First-principles data

Task: estimate the AM05 result for TlZn2I5 (thallium zinc iodide) [C2, no. 5].
Answer: heat of formation -0.64 eV atom⁻¹

Task: estimate the PBEsol result for Zn4GaAlO7 (zinc gallium aluminum oxide) [P63/mmc, no. 194] (same cell size and shape as Zn4InAlO7).
Answer: conduction-band effective mass 0.21 m_e

Q: What does PET-MAD-S 1.6 (machine-learned potential) give for the Pd-Cu compound Pd5Cu4 [I4/mmm, no. 139]?
A: The G_VRH is 50.40 GPa, the polycrystalline Young's modulus (Hill) is 136.5 GPa, the stiffness matrix element C11 is 229.1 GPa, the stiffness matrix element C12 is 97.82 GPa, the stiffness matrix element C13 is 141.4 GPa and the stiffness matrix element C33 is 183.1 GPa.

Task: estimate the SevenNet-l3i5 (machine-learned potential) result for CaSbO3 [C2/m, no. 12].
Answer: G_VRH 47.28 GPa, polycrystalline Young's modulus (Hill) 126.0 GPa, Hill-averaged Poisson ratio 0.332, polycrystalline P-wave velocity 6.123 km s⁻¹, polycrystalline shear wave velocity 3.071 km s⁻¹ and Debye temperature from elastic constants 426.5 K